## wurtzite-structure GaN containing 16.7 at.% magnesium and 16.7 at.% zirconium relative to total cations, zero stress, single Ga$_{32}$Mg$_8$Zr$_8$N$_{48}$ SQS, homogeneous polarization switching via the nonpolar h-BN-like phase
r2SCAN+rVV10 results
remark: not checked against measurements
switching barrier E$_b$: 229.6 meV per formula unit
energy difference between the reversed and initial states at fixed dopant positions: -1.3 meV per formula unit
half of the polarisation reversal 2P_s along the c-axis: 118.8 μC/cm²

## isolated neutral Mg–K atom pair, lowest state found, head-on (180° c.m. scattering), c.m. energies
scalar-relativistic Hartree-Fock results
remark: not checked against measurements
distance of closest approach at 1000 eV: 0.4159 angstrom
distance of closest approach at 3000 eV: 0.2516 angstrom

## ZrSiO$_4$ glass, reaction Si-O + H2O → Si-OH + H-O of one molecule with one Si-O bond, at one 1.67 Å bond picked as typical, with the attacked Si bonded to 4 O, and the leaving O to 1 Si and 2 Zr at angles of 126° and 129° to the bond, in the product
r2SCAN+rVV10 results
remark: a learned potential made the glass; other bonds change too; the attacked bond doesn't fully break
net Bader charge of the silicon atom under attack: 3.23 e
leaving O Bader charge: -1.45 e
net atomic charge of the molecule's O from Bader analysis: -1.42 e
Bader charge of the transferred hydrogen: 0.65 e

## gaseous tris(dimethylamido)(methyl)tin (SnMe(NMe2)3), Sn atom (bonded to 3 N and C), free molecule
PBEsol ΔSCF on r2SCAN+rVV10 geometries results
core-level Sn 3d5/2 binding-energy shift (relative to Sn bonded to 4 C in gaseous SnMe4): 0.16 eV